Simulation summary

Within PET-MAD-S 1.6+D3(BJ) (machine-learned potential), rhombohedral HgMg5S4Te2 (No. 146) is found to have a lowest Γ-point phonon frequency excluding acoustic modes (imaginary reported as negative) of 44.09 cm⁻¹.

tetragonal Cu8Ag (No. 139) was studied in GFN1-xTB (tight binding), where its lowest Γ-point phonon frequency excluding acoustic modes (imaginary reported as negative) equals 73.33 cm⁻¹.

Within LDA, orthorhombic BiN2F5 (No. 71) (under +2.4% shear between [010] and [100]) (remark: doubtful: it relaxed to a cell whose proportions differ from the given one's by over 8%) is found to have a lowest Γ-point phonon frequency excluding acoustic modes (imaginary reported as negative) of 46.06 cm⁻¹.

trigonal ordered LiBa0.5Sr0.5Sb (No. 164) (in the Li2BaCaSb2 lattice) was studied in r²SCAN, where its lowest Γ-point phonon frequency excluding acoustic modes (imaginary reported as negative) equals 76.61 cm⁻¹.

Within PBEsol, orthorhombic SnGe5 (No. 44) is found to have a lowest Γ-point phonon frequency excluding acoustic modes (imaginary reported as negative) of 58.97 cm⁻¹.

tetragonal HfS (No. 109) (-3% (001) biaxial strain) was studied in PBEsol, where its lowest Γ-point phonon frequency excluding acoustic modes (imaginary reported as negative) equals 130.3 cm⁻¹.

hexagonal CuCN (No. 183) was studied in rev-vdW-DF2, where its lowest Γ-point phonon frequency excluding acoustic modes (imaginary reported as negative) equals 198.8 cm⁻¹.

monoclinic ordered Ga0.5Al0.5As0.5P0.25Sb0.25 (No. 3) was studied in LDA, where its lowest Γ-point phonon frequency excluding acoustic modes (imaginary reported as negative) equals 68.68 cm⁻¹.